monoclinic ZrPtS4 (zirconium platinum sulfide) [P2/m]
functional: PBE+D3(BJ)
formation enthalpy: -1.0 eV per atom

trigonal Ni4Bi3Sb (nickel bismuth antimonide) [P-3m1], P-3m1-ordered, unlike-pair fraction 50%
functional: DFT-r2SCAN
remark: doubtful: it includes the strain energy of another functional's geometry
formation enthalpy: 0.0 eV per atom

orthorhombic Ta-Ru-Ni-Co compound TaRuNiCo [Pmmm]
functional: DFT-r2SCAN
remark: doubtful: it includes the strain energy of another functional's geometry
formation enthalpy: -0.2 eV per atom

AuCuSb [P4/nmm]
functional: DFT-PBEsol
formation enthalpy: 0.0 eV per atom

AgBiOTe [P4/nmm]
functional: revTPSS
remark: doubtful: it includes the strain energy of another functional's geometry
formation enthalpy: -0.6 eV per atom

RuNiGeSi [Pm]
functional: MS2
remark: doubtful: it includes the strain energy of another functional's geometry
formation enthalpy: -0.4 eV per atom

tetragonal Sr3Zr2HfO9 (strontium zirconium hafnium oxide) [P4/mmm]
functional: DFT-r2SCAN
formation enthalpy: -3.6 eV per atom

MgZrBi2 [R-3m]
functional: DFT-PBEsol
formation enthalpy: -0.2 eV per atom

IrNi [Cmmm]
functional: DFT (LDA)
remark: doubtful: it includes the strain energy of another functional's geometry
formation enthalpy: 0.3 eV per atom

trigonal HfZr3Nb2N6 (hafnium zirconium niobium nitride) [P3m1]
functional: DFT-PBE
remark: doubtful: it includes the strain energy of another functional's geometry
formation enthalpy: -1.6 eV per atom

Ti3Zn [Pmm2]
functional: DFT-PBEsol
formation enthalpy: 0.0 eV per atom

trigonal SnSi7C8 [P3m1]
functional: DFT-PBEsol
formation enthalpy: -0.1 eV per atom